First-principles data

Calculations on YGe2 in I41/amd with r2SCAN yield a volume of 21.7 Å³/atom.
With r2SCAN+rVV10, we obtain for orthorhombic Cs$_{2}$SrHgSb$_{2}$ in Pmc2$_{1}$ a volume of 36.9 Å³/atom.
Calculations on Ba3SiS in Pm-3m with r2SCAN+rVV10 yield a volume of 41.2 Å³/atom.
With r2SCAN, we obtain for CrSBr in P42/mmc a volume of 21.7 Å³/atom.
Calculations on trigonal Sr$_{2}$(BH$_{4}$)I$_{3}$ in P3m1 with r2SCAN yield a volume of 26.2 Å³/atom.
Calculations on trigonal SrLaPt$_{2}$Sb$_{2}$ in P$\bar{3}$m1 (spin-unpolarized) with r2SCAN yield a volume of 26.5 Å³/atom.
Calculations on HF in Cmc21 with r2SCAN yield a volume of 8.7 Å³/atom.
Calculations on tetragonal BeIn$_{2}$Si$_{4}$As$_{8}$ in I$\bar{4}$ with r2SCAN+rVV10 yield a volume of 22.3 Å³/atom.